First-principles data

1. melt-quenched amorphous InGaZnO4 (quench rate 270 K/ps), Ga atom (bonded to 5 O at 1.88 to 2.00 Å), sample 7, generated by quenching, no defect introduced: LAK on r2SCAN geometries (remark: such values missed their lab check; a learned potential made the glass; the sign means little, as η is near 1) nuclear quadrupole coupling constant C_Q of ⁷¹Ga -17.1 MHz
2. am-Ga2O3, Ga atom (bonded to 5 O; 2.69 Å from the defect) at an O vacancy holding two H (charge +2; as one H on metal and a hydroxyl; the missing O was bonded to 3 Ga; nearest metals Ga at 1.8 Å, Ga at 1.8 Å, Ga at 2.6 Å, Ga at 3.1 Å and Ga at 3.5 Å): r²SCAN (remark: such values missed their lab check; a learned potential made the glass) nuclear quadrupole coupling constant C_Q of ⁷¹Ga 23.6 MHz, EFG tensor asymmetry 0.79
3. amorphous Ga-Zn mixed oxide with a molar Ga-to-Zn ratio of 2:1, Ga atom (neighbours O at 1.83, 1.84, 1.86 and 1.92 Å; nearest metal Zn at 2.95 Å; 2.43 Å from the defect) at interstitial H (charge +1; as a hydroxyl; nearest metals Ga at 2.4 Å, Zn at 2.5 Å, Ga at 2.7 Å, Ga at 2.8 Å and Zn at 2.8 Å): HSE06 on r2SCAN geometries (remark: such values missed their lab check; a learned potential made the glass; the sign means little, as η is near 1) nuclear quadrupole coupling constant C_Q of ⁷¹Ga -20.5 MHz, EFG tensor asymmetry 0.98